Simulation summary

Calculations on Ag substituting for Rh in TiRh3 [Pm-3m] (1 in 24) with DFT-LDA (remark: doubtful: it includes the strain energy of another functional's geometry) yield a substitutional energy of 1.01 eV.
With r2SCAN+SOC, we obtain for an In_Pb center (site 3 of 3) in Pb5CdS6 [No. 12] (1 in 15) a calculated largest energy gap near the Fermi level of 0.496 eV and a calculated highest occupied to lowest unoccupied eigenvalue gap of 0.000 eV.
Calculations on an Al_Sn center (site 2 of 3) in AuCu2Sn3 [No. 164] (1 in 18) with GGA-PBEsol yield a substitutional energy of -0.08 eV.
Calculations on Al12Si(001) [No. 204] (11.4 Å film) with HSE06 hybrid DFT yield a density of states N(E) averaged over approximately E_F ± 0.2 eV of 0.335 states/eV per atom.
Calculations on La2Zn3Al6 [No. 157] with OFR2 yield a density of states N(E) averaged over approximately E_F ± 0.4 eV of 0.289 states/eV per atom.
With r2SCAN+D3(BJ), we obtain for TiTaW(11-20) [No. 156] (9.0 Å film) a specific surface energy of 3.04 J/m².
With r2SCAN meta-GGA, we obtain for a W_In center in orthorhombic indium(II) sulfide (1 in 16) (remark: doubtful: it relaxed to a cell whose proportions differ from the given one's by over 8%) a total magnetic moment per cell of 3 μ_B and a maximum spin magnetic moment on a single atom of 1.767 μ_B.
Calculations on Ta2NbW2Mo4 [No. 12] with PET-OMat-S (machine-learned potential) yield a min. optical phonon freq. at Γ (imag. as negative) of 111.4 1/cm.
Calculations on Fe substituting for Cr in HfCrN [P4/nmm] (1 in 8) with PBEsol+DMFT yield a highest long-lived on-site d-electron moment in the paramagnetic (PM) phase of 0.899 μ_B and a largest instantaneous d-shell magnetic moment of 2.140 μ_B.
Calculations on Nb3W2Mo4 [No. 164] with GGA-PBEsol yield a calculated VBM–CBM gap of 0.00 eV.
Calculations on ScNi3Ga2 [No. 194] with GGA-PBEsol yield a ΔH_f of -0.59 eV/atom.
With r2SCAN meta-GGA, we obtain for Sc3Co2Pd [No. 123] a net magnetic moment μ of 0.16 μ_B/atom.
With r2SCAN+rVV10, we obtain for Ni substituting for Al in Ti3AlC2 [P63/mmc] (1 in 8) a substitutional energy of 1.63 eV.
Calculations on Y4Rh2Au(10-11) [No. 166] (4.1 Å film) with r2SCAN meta-GGA yield a specific surface energy of 1.10 J/m².
With GGA-PBEsol, we obtain for NbMn4In [F-43m] a cell length a of 6.783 Å.
Calculations on a Bi_Se center in a sheet of gallium(II) selenide (1 in 18) with SCAN (remark: doubtful) yield a work function Φ of 5.66 eV.